DFT results

PBE0-D3(BJ) gives gaseous [Sc(vinyl)3]2 a permanent dipole moment of 0.63 D, a highest occupied molecular orbital eigenvalue, ε_HOMO of -6.45 eV, a theoretical HOMO–LUMO gap of 4.71 eV, a zero-point vibrational energy of 648.6 kJ/mol, a standard molar entropy at 298 K of 611 J/(mol K) and a harmonic wavenumber of the most intense infrared absorption of 544 1/cm.
scalar-relativistic r2SCAN gives an isolated pair of neutral P and Os atoms (lowest electronic state found, positive if the Os end is positive) a net electric dipole at a pair distance of 1.2 Å of -1.47 D, a net electric dipole at a pair distance of 1.3 Å of -0.89 D, a net electric dipole at a pair distance of 1.4 Å of -0.50 D, a net electric dipole at a pair distance of 1.5 Å of -0.13 D, a net electric dipole at a pair distance of 1.6 Å of 0.13 D and a net electric dipole at a pair distance of 1.8 Å of 0.45 D.
scalar-relativistic r2SCAN gives an isolated pair of neutral Zn and In atoms (lowest electronic state found, positive if the In end is positive) a net electric dipole at a pair distance of 0.7 Å of -1.75 D, a net electric dipole at a pair distance of 0.8 Å of -0.94 D, a net electric dipole at a pair distance of 0.9 Å of -0.44 D, a net electric dipole at a pair distance of 1 Å of -0.40 D, a net electric dipole at a pair distance of 1.1 Å of -0.07 D and a net electric dipole at a pair distance of 1.2 Å of 0.07 D.
PBE0-D3(BJ) predicts that gaseous Pt(thd)2 (thd: 2,2,6,6-tetramethyl-3,5-heptanedionato) has a permanent dipole moment of 0.01 D, a highest occupied molecular orbital eigenvalue, ε_HOMO of -5.87 eV, a theoretical HOMO–LUMO gap of 4.60 eV, a zero-point vibrational energy of 1489.5 kJ/mol, a standard molar entropy at 298 K of 799 J/(mol K) and a harmonic wavenumber of the most intense infrared absorption of 1569 1/cm.
PBE0-D3(BJ) predicts that gaseous ScCp2(NiPr2) has a permanent dipole moment of 0.22 D, a highest occupied molecular orbital eigenvalue, ε_HOMO of -4.97 eV, a theoretical HOMO–LUMO gap of 3.80 eV, a zero-point vibrational energy of 950.7 kJ/mol, a standard molar entropy at 298 K of 584 J/(mol K) and a harmonic wavenumber of the most intense infrared absorption of 802 1/cm.
ωB97M-V without VV10//ωB97X-D3(BJ) predicts that gaseous In(SH)2 (name: bis(sulfanyl)indium) has a total dipole moment of 2.67 D.
ωB97X-D3(BJ) predicts that gaseous WF5I has a permanent dipole moment of 1.58 D.
ωB97X-D3(BJ) predicts that gaseous IrH(acac)(OH)(CO) (acac: acetylacetonate) has a permanent dipole moment of 5.38 D.